Computed values

When the reaction O-H* + O-Ge(OH)3* → (O)2Ge(OH)2* + H2O (condensation; following O-H* + GeCl4 → O-GeCl3* + HCl and then O-GeCl3* + H2O → O-GeCl2(OH)* + HCl and then O-GeCl2(OH)* + H2O → O-GeCl(OH)2* + HCl and then O-GeCl(OH)2* + H2O → O-Ge(OH)3* + HCl; the grafted Ge is bonded to one O of the surface) on a-SiO<sub>2</sub> (4.1 OH/nm²) (periodic cell with a 1.45 nm² cross section) is calculated with RPBE//r2SCAN+rVV10 (remark: not checked against measurements; one patch of a glass that a learned potential made), the activation barrier is 0.46 eV.